Simulation summary

With r²SCAN, we obtain for Sc2RuPd (P4/mmm) a calculated E_g of 0.0 eV.

With r²SCAN, we obtain for hexagonal tantalum selenide (Ta₃Se₄) (P6₃/m) an area fraction of {0001} facets in the Wulff shape of 0.0 %.

With r²SCAN, we obtain for the (111) face of orthorhombic gadolinium indate (GdInO₃) (Ibca) an ionization energy of 5.8 eV.

With r²SCAN, we obtain for the (010) face of monoclinic Ag₅Ga₂ intermetallic (C2/c) a r2SCAN E_ad(H₂O) of -0.32 eV, a r2SCAN E_ad(NH₃) of -0.51 eV and a ΔE_ad(H₂O) − ΔE_ad(NH₃) from DFT with r²SCAN of 0.192 eV.

With r2SCAN+rVV10, we obtain for orthorhombic potassium sodium telluride (KNaTe) (Pnma) a magnetization M of 0.0 μ_B/atom.

With r2SCAN+rVV10, we obtain for tetragonal K₂TeCl₄ (I4/mmm) a rigidity modulus of 9 GPa and a modulus of elasticity in tension of 22 GPa.

Calculations on tetragonal NbCuAl₂ intermetallic (P4/mmm) with r²SCAN yield an enthalpy of formation of -0.4 eV/atom.

With r²SCAN, we obtain for tetragonal Ni₁₂P₅ an enthalpy of formation of -0.5 eV/atom.

With r²SCAN, we obtain for the (210) face of orthorhombic titanium diphosphide (TiP₂) (Pnma) a vacuum work function of 4.5 eV.

Calculations on monoclinic Ta₅W₅Mo₂ intermetallic (C2/m) with RPBE yield an adsorption energy of CO calculated with the RPBE functional of -1.914 eV.

With r²SCAN, we obtain for a neutral vacancy on the U sublattice in orthorhombic UPt₂Ga intermetallic (Pnma) a change in total supercell magnetisation on introducing a vacancy of -2.91 μB.

Calculations on monoclinic copper zinc zirconium telluride (CuZnZrTe₃) (C2/m) with r2SCAN+rVV10 yield a rigidity modulus of 14 GPa and a modulus of elasticity in tension of 36 GPa.

Calculations on Y2NiZn (P21/m) with r²SCAN yield a bulk elastic modulus of 67 GPa.

With r²SCAN, we obtain for hexagonal calcium manganese nitride (Ca₆MnN₅) (P6₃/mcm) a calculated density of 2.98 g/cm3, an energy above the lowest-energy combination of other phases of -19 meV/atom and a cohesive energy of the solid of 4.33 eV/atom.

Calculations on RuP3 (P-1) with HSE06 yield a magnetization M of 0.0 μ_B/atom.

With r²SCAN, we obtain for orthorhombic holmium chromium molybdenum oxide (Ho₈Cr₇MoO₃₂) (I222) a calculated density of 6.05 g/cm3 and an energy above the lowest-energy combination of other phases of 10 meV/atom.